α-cristobalite SiO2(101) surface with 4.9 single silanol groups per nm², band of the O-H stretch of hydrogen-bonded OH bonded to Hf and Si (one mode per cell) at the reacting site before the step O-HfCl3* + H2O → O-HfCl2(OH)* + HCl (earlier: HfCl4 binds at O-H and loses Cl as HCl), slab model with a cell area of 1.6 nm² / r2SCAN+rVV10 (remark: not checked against measurements) / IR band intensity per simulation cell (electric field along the surface normal) 0.2 km/mol
otherwise H-terminated Si(110), band of the symmetric As-H stretch of AsH2 bonded to Si (mixed with the Si-H stretch of SiH bonded to three Si; one mode per cell) at the reacting site after the step AsH3(g) → AsH2* + H* (at two bonded surface atoms (bare Si and bare Si)), slab model with a cell area of 1.3 nm² / PBEsol (remark: not checked against measurements; the product may have lower forms; rough, from few k-points) / IIR per cell (in-plane, x + y) 160 km/mol